First-principles data

## Mg14CoFeO16 [P4/mmm]
r2SCAN+U results
mean Bader charge (Mg): 1.74 e
mean Bader charge (Co): 1.32 e
mean Bader charge (Fe): 1.39 e
mean Bader charge (O): -1.70 e

## triclinic Hg3Sb2Br2 [P-1, triclinic]
r2SCAN+rVV10 results
mean Bader charge (Hg): 0.16 e
mean Bader charge (Sb): 0.24 e
mean Bader charge (Br): -0.48 e